Simulation summary

Calculations on scheelite-type hafnium germanate with SCAN yield a bulk elastic modulus of 245 GPa. As measured, it has a bulk modulus of 242 GPa.